DFT results

With GGA-PBEsol, we obtain for Al on the Ge site in cobalt metagermanate in C2/c, No. 15 (1 in 8) (remark: doubtful: the cell isn't fully relaxed) an energy of substitution of -3.41 eV.

With r2SCAN+D3(BJ)-ATM+SOC, we obtain for Zn on the Al site (next to 8 Al and 4 Rh) in Rh$_{2}$Al$_{5}$ in P6$_{3}$/mmc, No. 194 (1 in 20) (remark: doubtful: it includes the strain energy of another functional's geometry) an energy of substitution of 0.62 eV.

With PET-OMAD-S (machine-learned potential), we obtain for Y on the W site in WAl$_{5}$ in P6$_{3}$22, No. 182 (1 in 8) an energy of substitution of 0.94 eV.

Calculations on Ga substituting for Sn in Ba3Rh4Sn4 in I-42m (1 in 12) with HSE (remark: doubtful: it includes the strain energy of another functional's geometry) yield an energy of substitution of 0.30 eV.